Computed values

SiO$_{2}$ on (11-20) 4H-SiC, interstitial C (charge -2; 6.5 Å into the 4H-SiC from the interface; nearest its centre are C at 0.0 Å, C at 1.5 Å and Si at 1.7 Å) in a stack by PBEsol on HSE06 geometries (remark: atoms' shifts narrowly missed their lab check; one small model of the interface) -> initial-state shift in the 1s binding energy of one carbon atom caused by the defect centered 1.5 Å away -1.58 eV, initial-state shift in the 2p binding energy of one silicon atom caused by the defect centered 1.7 Å away -1.85 eV, initial-state shift in the 2p binding energy of one silicon atom caused by the defect centered 1.9 Å away -0.99 eV, initial-state shift in the 2p binding energy of one silicon atom caused by the defect centered 2.1 Å away -0.95 eV, initial-state shift in the 2p binding energy of one silicon atom caused by the defect centered 2.2 Å away -0.94 eV, initial-state shift in the 1s binding energy of one carbon atom caused by the defect centered 2.4 Å away -1.37 eV